{"formula": "4H-SiC", "sg": "P6_3mc", "case": "N_C–V_Si pair, 4H polytype, charge 0, spin 3/2, on the hexagonal site of C and the quasi-cubic site of Si, about Cs symmetry, nucleus: Si with 4 C at 1.85 to 1.89 Å, 1.85 Å from the atom with the most spin, mean of 4 alike", "xc": "PBEsol on HSE06 geometries", "remark": "a state with opposed spins is lower; not HSE06's ground state", "Voronoi spin population of the atom [electrons]": 0.017}
{"formula": "Si", "case": "Pt_Si–C_i pair, charge -1, spin 1/2, about Cs symmetry, nucleus: Pt with 5 Si at 2.35 to 2.51 Å, part of the defect, 3.47 Å from the atom with the most spin", "xc": "r2SCAN on HSE06 geometries", "Voronoi spin population of the atom [electrons]": 0.003}
{"formula": "alpha-quartz SiO2", "case": "F_O–Mg_Si pair, charge 0, spin 1/2, about C1 symmetry, nucleus: Si with 4 O at 1.59 to 1.67 Å, 1.67 Å from the atom with the most spin", "xc": "HSE", "remark": "HSE06, which gave the structure, may spread the hole too far", "Voronoi spin population of the atom [electrons]": -0.009, "atomic s spin population ρ_s (PAW sphere) [electrons]": -0.004, "p-projected spin magnetization within the atom's PAW sphere [electrons]": -0.010, "N_d↑ − N_d↓ in the atom's PAW sphere [electrons]": -0.001}
{"formula": "monoclinic HfO2", "case": "Si_Hf, charge +1, spin 1/2, about C1 symmetry, nucleus: Hf with 7 O at 2.05 to 2.23 Å, 2.19 Å from the atom with the most spin", "xc": "DD-PBE0 on HSE06 geometries", "Voronoi spin population of the atom [electrons]": -0.005}